## Na(C2H5O2N)(NO3) (space group Cc)
r2SCAN results
electric field gradient (EFG) Vzz at sodium nuclei: -0.72 ×10²¹ V/m²
ηQ(Na): 0.98
magnitude of e²qQ/h at the Na site: 1.80 MHz
maximum sodium nuclear quadrupole resonance (NQR) frequency: 1.03 MHz

## GaAg₃Y₄ (space group R3̄m)
r2SCAN results
electric field gradient (EFG) Vzz at gallium nuclei: -0.57 ×10²¹ V/m²
ηQ(Ga): 0.00
magnitude of e²qQ/h at the Ga site: 2.38 MHz
maximum gallium nuclear quadrupole resonance (NQR) frequency: 1.19 MHz

## La9ScIn2 (space group P4/mmm)
r2SCAN results
electric field gradient (EFG) Vzz at scandium nuclei: -0.52 ×10²¹ V/m²
ηQ(Sc): 0.00
magnitude of e²qQ/h at the Sc site: 2.76 MHz
maximum scandium nuclear quadrupole resonance (NQR) frequency: 0.592 MHz
electric field gradient (EFG) Vzz at indium nuclei: 1.70 ×10²¹ V/m²
ηQ(In): 0.00

## Ce₃LiK₄Se₈ (space group R3̄m)
r²SCAN+rVV10 results
electric field gradient (EFG) Vzz at lithium nuclei: 0.02 ×10²¹ V/m²

## SnZrCl₆ (space group P3̄1c)
r²SCAN+rVV10 results
electric field gradient (EFG) Vzz at zirconium nuclei: 0.68 ×10²¹ V/m²
ηQ(Zr): 0.00
magnitude of e²qQ/h at the Zr site: 2.88 MHz
maximum zirconium nuclear quadrupole resonance (NQR) frequency: 0.865 MHz
electric field gradient (EFG) Vzz at tin nuclei: 2.40 ×10²¹ V/m²
ηQ(Sn): 0.00

## CuPdSr (space group P6̄m2)
r2SCAN results
electric field gradient (EFG) Vzz at strontium nuclei: -4.30 ×10²¹ V/m²
ηQ(Sr): 0.00
magnitude of e²qQ/h at the Sr site: 31.7 MHz
maximum strontium nuclear quadrupole resonance (NQR) frequency: 5.29 MHz
electric field gradient (EFG) Vzz at palladium nuclei: 5.26 ×10²¹ V/m²
ηQ(Pd): 0.00

## Ba2ZnSn3 (space group Pmm2)
r2SCAN results
electric field gradient (EFG) Vzz at zinc nuclei: 4.37 ×10²¹ V/m²
ηQ(Zn): 0.67
magnitude of e²qQ/h at the Zn site: 12.9 MHz
maximum zinc nuclear quadrupole resonance (NQR) frequency: 3.60 MHz

## C18H13AuFP (space group P-1)
r²SCAN+rVV10 results
electric field gradient (EFG) Vzz at phosphorus nuclei: -7.02 ×10²¹ V/m²
ηQ(P): 0.11
electric field gradient (EFG) Vzz at fluorine nuclei: 26.5 ×10²¹ V/m²
ηQ(F): 0.18

## U₂Cs₅S₄AtCl₈ (space group Immm)
r²SCAN+rVV10 results
electric field gradient (EFG) Vzz at sulfur nuclei: 23.7 ×10²¹ V/m²
ηQ(S): 0.05
magnitude of e²qQ/h at the S site: 39.8 MHz
maximum sulfur nuclear quadrupole resonance (NQR) frequency: 19.9 MHz
electric field gradient (EFG) Vzz at astatine nuclei: -2.14 ×10²¹ V/m²
ηQ(At): 0.32

## Ag₂BaSiTeSe₃ (space group P1)
r²SCAN+rVV10 results
electric field gradient (EFG) Vzz at barium nuclei: -3.20 ×10²¹ V/m²
ηQ(Ba): 0.49
magnitude of e²qQ/h at the Ba site: 18.3 MHz
maximum barium nuclear quadrupole resonance (NQR) frequency: 9.49 MHz
electric field gradient (EFG) Vzz at silicon nuclei: 0.79 ×10²¹ V/m²
ηQ(Si): 0.74

## MnMg₂LaH₈ (space group P3̄m1)
r2SCAN results
electric field gradient (EFG) Vzz at lanthanum nuclei: -22.5 ×10²¹ V/m²
ηQ(La): 0.00
magnitude of e²qQ/h at the La site: 112 MHz
maximum lanthanum nuclear quadrupole resonance (NQR) frequency: 24.0 MHz
electric field gradient (EFG) Vzz at magnesium nuclei: 0.59 ×10²¹ V/m²
ηQ(Mg): 0.00

## Co₈Mn₄Sm (space group I4/mmm)
r2SCAN results
electric field gradient (EFG) Vzz at manganese nuclei: 3.85 ×10²¹ V/m²
ηQ(Mn): 0.56
magnitude of e²qQ/h at the Mn site: 30.7 MHz
maximum manganese nuclear quadrupole resonance (NQR) frequency: 8.73 MHz

## Fr₂B₂S₅ (space group Cmcm)
r²SCAN+rVV10 results
electric field gradient (EFG) Vzz at francium nuclei: -12.2 ×10²¹ V/m²
ηQ(Fr): 0.53
electric field gradient (EFG) Vzz at boron nuclei: 2.12 ×10²¹ V/m²
ηQ(B): 0.68
magnitude of e²qQ/h at the B site: 2.09 MHz
maximum boron nuclear quadrupole resonance (NQR) frequency: 1.12 MHz

## Ca₃Ba₂Si₇ (space group P6̄2m)
r2SCAN results
electric field gradient (EFG) Vzz at barium nuclei: -4.06 ×10²¹ V/m²
ηQ(Ba): 0.00
magnitude of e²qQ/h at the Ba site: 23.2 MHz
maximum barium nuclear quadrupole resonance (NQR) frequency: 11.6 MHz
electric field gradient (EFG) Vzz at calcium nuclei: 0.36 ×10²¹ V/m²
ηQ(Ca): 0.75

## Rh₃AlLi₄O₈ (space group R3̄m)
r2SCAN results
electric field gradient (EFG) Vzz at aluminum nuclei: 0.65 ×10²¹ V/m²
ηQ(Al): 0.00
magnitude of e²qQ/h at the Al site: 2.32 MHz
maximum aluminum nuclear quadrupole resonance (NQR) frequency: 0.696 MHz
electric field gradient (EFG) Vzz at rhodium nuclei: -2.17 ×10²¹ V/m²
ηQ(Rh): 0.85

## AuPt₂RhMg₄ (space group R3̄m)
r2SCAN results
electric field gradient (EFG) Vzz at rhodium nuclei: -1.06 ×10²¹ V/m²
ηQ(Rh): 0.00

## PdRh₂CoLa₆ (space group R3)
r2SCAN results
electric field gradient (EFG) Vzz at cobalt nuclei: -2.10 ×10²¹ V/m²
ηQ(Co): 0.00
magnitude of e²qQ/h at the Co site: 21.4 MHz
maximum cobalt nuclear quadrupole resonance (NQR) frequency: 4.58 MHz
electric field gradient (EFG) Vzz at palladium nuclei: -6.43 ×10²¹ V/m²
ηQ(Pd): 0.00

## Al₃Zn₂Ag (space group Cmc2₁)
r2SCAN results
electric field gradient (EFG) Vzz at silver nuclei: -2.97 ×10²¹ V/m²
ηQ(Ag): 0.55
electric field gradient (EFG) Vzz at zinc nuclei: 1.29 ×10²¹ V/m²
ηQ(Zn): 0.89
magnitude of e²qQ/h at the Zn site: 3.80 MHz
maximum zinc nuclear quadrupole resonance (NQR) frequency: 1.02 MHz

## Zn₅Ni₂Y (space group Immm)
r2SCAN results
electric field gradient (EFG) Vzz at yttrium nuclei: 9.82 ×10²¹ V/m²
ηQ(Y): 0.38
electric field gradient (EFG) Vzz at nickel nuclei: -1.41 ×10²¹ V/m²
ηQ(Ni): 0.74
magnitude of e²qQ/h at the Ni site: 5.53 MHz
maximum nickel nuclear quadrupole resonance (NQR) frequency: 3.01 MHz

## Pd₃SrAs₂ (space group C2/m)
r2SCAN results
electric field gradient (EFG) Vzz at strontium nuclei: -2.34 ×10²¹ V/m²
ηQ(Sr): 0.06
magnitude of e²qQ/h at the Sr site: 17.3 MHz
maximum strontium nuclear quadrupole resonance (NQR) frequency: 2.88 MHz

## ZnMnBaP (space group P4/nmm)
r²SCAN+rVV10 results
electric field gradient (EFG) Vzz at phosphorus nuclei: -0.65 ×10²¹ V/m²
ηQ(P): 0.00

## AgYbFr₂Br₆ (space group Fm3̄m)
r²SCAN+rVV10 results
electric field gradient (EFG) Vzz at bromine nuclei: 16.8 ×10²¹ V/m²
ηQ(Br): 0.04
magnitude of e²qQ/h at the Br site: 125 MHz
maximum bromine nuclear quadrupole resonance (NQR) frequency: 62.7 MHz

## AlInAu₂Ca (space group P4/nmm)
r2SCAN results
electric field gradient (EFG) Vzz at calcium nuclei: 1.03 ×10²¹ V/m²
ηQ(Ca): 0.00
magnitude of e²qQ/h at the Ca site: 1.01 MHz
maximum calcium nuclear quadrupole resonance (NQR) frequency: 0.217 MHz
electric field gradient (EFG) Vzz at indium nuclei: -4.10 ×10²¹ V/m²
ηQ(In): 0.00

## AuAg₂CsTe₂ (space group C2/m)
r²SCAN+rVV10 results
electric field gradient (EFG) Vzz at cesium nuclei: -3.85 ×10²¹ V/m²
ηQ(Cs): 0.03
magnitude of e²qQ/h at the Cs site: 0.319 MHz
maximum cesium nuclear quadrupole resonance (NQR) frequency: 0.068 MHz

## InCa₂Cl₅ (space group Cmcm)
r²SCAN+rVV10 results
electric field gradient (EFG) Vzz at calcium nuclei: 0.88 ×10²¹ V/m²
ηQ(Ca): 0.11
magnitude of e²qQ/h at the Ca site: 0.868 MHz
maximum calcium nuclear quadrupole resonance (NQR) frequency: 0.186 MHz
electric field gradient (EFG) Vzz at indium nuclei: 3.93 ×10²¹ V/m²
ηQ(In): 0.42

## LaCaSi (space group Pnma)
r2SCAN results
electric field gradient (EFG) Vzz at calcium nuclei: -1.71 ×10²¹ V/m²
ηQ(Ca): 0.30
magnitude of e²qQ/h at the Ca site: 1.69 MHz
maximum calcium nuclear quadrupole resonance (NQR) frequency: 0.358 MHz
electric field gradient (EFG) Vzz at lanthanum nuclei: 8.71 ×10²¹ V/m²
ηQ(La): 0.43

## Zn₅Sc₄Ba (space group P4/mmm)
r2SCAN results
electric field gradient (EFG) Vzz at barium nuclei: -24.1 ×10²¹ V/m²
ηQ(Ba): 0.00
magnitude of e²qQ/h at the Ba site: 137 MHz
maximum barium nuclear quadrupole resonance (NQR) frequency: 68.7 MHz

## La₃CaN₄ (space group Pm3̄m)
r2SCAN results
electric field gradient (EFG) Vzz at calcium nuclei: 0.00 ×10²¹ V/m²
electric field gradient (EFG) Vzz at lanthanum nuclei: -2.66 ×10²¹ V/m²
ηQ(La): 0.00
magnitude of e²qQ/h at the La site: 13.3 MHz
maximum lanthanum nuclear quadrupole resonance (NQR) frequency: 2.84 MHz

## Ti₂YGe₂ (space group I4/mmm)
r2SCAN results
electric field gradient (EFG) Vzz at yttrium nuclei: -6.23 ×10²¹ V/m²
ηQ(Y): 0.00
electric field gradient (EFG) Vzz at titanium nuclei: 0.29 ×10²¹ V/m²
ηQ(Ti): 0.00
magnitude of e²qQ/h at the Ti site: 1.72 MHz
maximum titanium nuclear quadrupole resonance (NQR) frequency: 0.368 MHz

## SrPtRhO6 (space group P312)
r2SCAN results
electric field gradient (EFG) Vzz at strontium nuclei: -4.40 ×10²¹ V/m²
ηQ(Sr): 0.00
magnitude of e²qQ/h at the Sr site: 32.4 MHz
maximum strontium nuclear quadrupole resonance (NQR) frequency: 5.40 MHz
electric field gradient (EFG) Vzz at rhodium nuclei: 3.51 ×10²¹ V/m²
ηQ(Rh): 0.00

## Cr₄ZnCuSe₈ (space group F4̄3m)
r2SCAN results
electric field gradient (EFG) Vzz at copper nuclei: 0.00 ×10²¹ V/m²
electric field gradient (EFG) Vzz at zinc nuclei: 0.00 ×10²¹ V/m²
electric field gradient (EFG) Vzz at chromium nuclei: -0.54 ×10²¹ V/m²
ηQ(Cr): 0.00
magnitude of e²qQ/h at the Cr site: 1.97 MHz
maximum chromium nuclear quadrupole resonance (NQR) frequency: 0.985 MHz

## BaRhSbO6 (space group P312)
r2SCAN results
electric field gradient (EFG) Vzz at barium nuclei: -8.41 ×10²¹ V/m²
ηQ(Ba): 0.00
magnitude of e²qQ/h at the Ba site: 48.0 MHz
maximum barium nuclear quadrupole resonance (NQR) frequency: 24.0 MHz
electric field gradient (EFG) Vzz at rhodium nuclei: -19.1 ×10²¹ V/m²
ηQ(Rh): 0.00